Calculated properties

The band of the rock of CH3 bonded to N (the 2nd highest in wavenumber of 3 such; 3 modes per cell) at the reacting site after the step N-H* + Hf(NMe2)4 → N-Hf(NMe2)3* + HNMe2 on AlN(10$\bar{1}$0) passivated with one NH$_{2}$ group on every outermost Al and one H atom on every outermost N (0.9 nm² per periodic cell) was studied in rev-vdW-DF2 (remark: not checked against measurements; the product may have lower forms), where its I$_{IR}$ per cell (E ⊥ surface) equals 5.7 km/mol.
Within LAK on r²SCAN geometries, an O atom (bonded to 2 Ga and 1 Zn; 2.84 Å from the defect) at interstitial H (charge -1; as a hydroxyl; nearest metals Zn at 2.5 Å, Zn at 2.6 Å, Ga at 2.7 Å, Zn at 2.7 Å and Ga at 2.7 Å) in amorphous Ga-Zn oxide (Ga:Zn = 1:2) (remark: such values missed their lab check; a learned potential made the glass; metals trap two of the electrons, and in HSE06 such forms are almost never as stable as charge +1; includes a lasting rearrangement of the glass) is found to have a C_Q(¹⁷O) of 5.26 MHz.
Within LAK on r²SCAN geometries, zinc-blende SiC (3C, F-43m) with 3.12% O substitution on the Si sublattice (1.5×10²¹ dopants/cm³) (neutral dopants in a periodic supercell, undoped r2SCAN lattice parameters, C$_{2v}$ site symmetry, without SOC) (remark: not checked against measurements; other states lie between the host-like edges) is found to have a calculated bandgap shift upon doping, measured between the host-like band edges of 0.177 eV.
Within transition-state theory on HSE06-D3(BJ)//r²SCAN+rVV10 with a ωB97M-V cluster correction, the etch step (*Ge)GeBr3 + HBr(g) → *GeH + GeBr4(g) (HBr breaking the last Ge-Ge back bond; once the site has reacted with 2 Br2) on Ge(100)(2×1) with two Br atoms per dimer (one on each Ge) (A$_{cell}$ = 1.28 nm²) (remark: r2SCAN+rVV10 missed its lab check on barriers; a barrierless path may exist; a higher saddle may lie on the way; includes the strain of a crowded layer; other bonds change too; the saddle covers only a later part of the step) is found to have a log base 10 of the number of barrier crossings per second per open site from the gas at 25 °C and 1 Torr of 2.2, a log base 10 of the number of barrier crossings per second per open site from the gas at 250 °C and 1 Torr of 2.5, a log base 10 of the number of barrier crossings per second per open site from the gas at 600 °C and 1 Torr of 2.8, a log10 of the first-order rate constant (s⁻¹) for crossing the barrier from the path's starting structure at 25 °C of -6.7, a log10 of the first-order rate constant (s⁻¹) for crossing the barrier from the path's starting structure at 250 °C of 0.9 and a log10 of the first-order rate constant (s⁻¹) for crossing the barrier from the path's starting structure at 600 °C of 4.9.
Within DFT (PBEsol), the band of the antisymmetric deformation of CH3 bonded to Al (mixed with the antisymmetric deformation of CH3 bonded to Si; 2 modes per cell) at the reacting site after the step SiMe3* → SiMe2* + Me* (earlier: SiMe3(NMe2) dissociates at its bond to NMe2) on bare Al(111) (1.1 nm² cell) (remark: not checked against measurements; the product may have lower forms) is found to have an I$_{IR}$ per cell (E ⊥ surface) of 0.1 km/mol.
An O atom (neighbours Ga at 1.84 Å (which has 4 O), Zn at 1.91 Å (4 O), Zn at 1.92 Å (5 O)) in amorphous indium gallium zinc oxide with an atomic ratio of In:Ga:Zn = 3:2:1 (pristine, quenched model 4, 1 eV broadening, energies calibrated against the measured ZnO peak) was studied in r²SCAN with a full core hole (remark: such values missed their lab check; a learned potential made the glass), where its O K-edge absorption onset at a cross section of 0.25 Mb equals 532.19 eV, its center of mass of the O K-edge XAS spectrum between 528 and 548 eV equals 538.63 eV, its O K-edge XAS peak position (1st of 3 peaks) equals 534.7 eV, its O K-edge NEXAFS peak energy (2nd peak out of 3) equals 537.7 eV and its O K-edge XAS peak energy E$_{peak}$ (3rd of 3) equals 542.7 eV.
the reaction SiN(C(CH3)(NCH3))(CH3)* → Me-amd* + Si* on Ni/Si-terminated NiSi(010) (axes b < a < c) (Me-amd: N,N'-dimethylacetamidinate) was studied in optB88-vdW//rev-vdW-DF2 (remark: not checked against measurements), where its energy of reaction with all species adsorbed separately equals -0.43 eV.
a free-standing (011) slab of polar orthorhombic (Pca21) Hf$_{0.5}$Zr$_{0.5}$O$_{2}$ with 8 cation layers (polarization along c, alternating Hf and Zr planes, 1 F⁻ adsorbed on the positive surface and as many O replaced by F on the negative surface per 37 Å² cell) was studied in PBEsol on r²SCAN+rVV10 geometries (remark: not checked against measurements; the bare film is only metastable), where its ΔE per added surface charge pair vs. the bare slab (HF consumed, H$_{2}$O released, ΔE < 0 is favorable) equals -3.558 eV.
C substituting for Si (C$_{\mathrm{Si}}$) in WSi$_{2}$ (space group I4/mmm) was studied in DFT (PBEsol) (remark: not checked against measurements), where its ΔE$_{f}$ relative to the most stable C site (Si-rich limit set by E$_{f}$ = 0 for a native defect) equals 1.95 eV.
P42/nmc-phase Hf$_{0.5}$Zr$_{0.5}$O$_{2}$ whose cation sites are 6.25% Ba and whose O sites are 3.12% vacant, the vacancies compensating the dopant (in-plane lattice fixed to the polar phase's (111) plane at 0% biaxial strain, most stable orientation of this phase, one Hf$_{15}$Zr$_{15}$Ba$_{2}$O$_{62}$ special quasirandom structure) was studied in DFT-LDA (remark: not checked against measurements; the tetragonal cell is distorted, and is tetragonal only on average), where its ⟨ε$_{∞}$⟩ equals 5.26.
an N vacancy with added F near the interface of h-BN on monolayer MoS2 (1.8 Å into the h-BN from interface 1) was studied in HSE06+D3(BJ) (remark: one site in one model), where its net spin magnetic moment in charge state +1 equals 1 Bohr magnetons, its shortest bond length of the F atom, to B, charge state +1 equals 1.510 Å, its intrinsic atomic orbital charge, F atom, q = +1 equals -0.16 e and its largest atomic Hirshfeld spin population, on B, charge state +1 equals 0.50 Bohr magnetons.
a free-standing (111) slab of polar orthorhombic (Pca21) ZrO$_{2}$ with 6 cation layers (polarization along c, 1×2 surface cell, positive and negative polar surfaces bearing 2 OH⁻ and 2 H⁺ respectively, Al-doped (2 on Zr sites, with 1 O vacancy, per 92 Å² cell), dopants in the surface cation layer on the negative side) was studied in r²SCAN+rVV10 (remark: not checked against measurements; includes a lasting rearrangement of the host), where its average bond-vector distortion on doping, cation layer 1 counted from the P⁺ face equals 0.00 Å, its average bond-vector distortion on doping, cation layer 2 counted from the P⁺ face equals 0.00 Å, its average bond-vector distortion on doping, cation layer 3 counted from the P⁺ face equals 0.00 Å, its average bond-vector distortion on doping, cation layer 4 counted from the P⁺ face equals 0.02 Å, its average bond-vector distortion on doping, cation layer 5 counted from the P⁺ face equals 0.06 Å and its average bond-vector distortion on doping, cation layer 6 counted from the P⁺ face equals 0.39 Å.
Within r²SCAN ΔSCF on r²SCAN+rVV10 geometries, an F atom (bonded to 2 Rh of the surface) of reacted ClF3 (split into Cl (on Rh) and 3 × F (on Rh)) on clean Rh(111) (coverage 1.01 × 10¹⁴ cm⁻²) (remark: not checked against measurements; other products may be lower) is found to have a ΔE$_{B}$(F 1s) + Φ(adsorbate-free surface), relative to the average over 3 F bonded to Cl in gaseous ClF$_{3}$ of -5.58 eV, an initial-state part of the F 1s shift (relative to F bonded to Cl in gaseous ClF3, a mean over 3 such atoms, after adding the adsorbate-free surface's work function) of -1.94 eV and a final-state (screening) part of the F 1s shift (relative to F bonded to Cl in gaseous ClF3, a mean over 3 such atoms, after adding the adsorbate-free surface's work function) of -3.64 eV.
Within hybrid DFT (HSE06), the Li-Zr pair (Li$_{\mathrm{i}}$–Zr$_{\mathrm{Si}}$) in alpha-quartz SiO$_{2}$ (space group P3$_{2}$21) (charge 0, spin 1/2, about C2 symmetry, nucleus: Zr with 4 O at 1.95 to 2.08 Å, part of the defect and with the most spin) (remark: not checked against measurements) is found to have a ⁹¹Zr quadrupole coupling constant C$_{Q}$ of -56.0 MHz and a nuclear quadrupole coupling asymmetry η of 0.02.
Within hybrid DFT (HSE06), the F-Zn pair (F$_{\mathrm{i}}$–Zn$_{\mathrm{Ga}}$) in wurtzite GaN (lowest-energy configuration for each charge state) (remark: the pair may not be bound; not checked against measurements) is found to have a lowest diagonal component of the elastic dipole tensor in its principal axes, for charge state -2 and a Fermi level at the valence band edge (positive if it swells the crystal) of 11.9 eV, a middle of the three eigenvalues of the elastic dipole P, charge state q = -2, Fermi level pinned at the VBM, P > 0 for expansion of 13.0 eV and an elastic dipole tensor, max. principal value (q = -2, E$_{F}$ at VBM, > 0 for expansion) of 16.0 eV.
interstitial O near the interfaces of the HfO$_{2}$/SiO$_{2}$/Si(110) structure (2.3 Å into the amorphous HfO2 from interface 3, the second interface of SiO2 with HfO2, bonded to 3 Hf + 1 O at charge 0, bonded to 2 Hf at charge -2, Fermi level at the VBM of Si, against O2 molecules) was studied in HISS (remark: one site in one model; not checked against measurements), where its E^f (q = 0) equals 0.86 eV.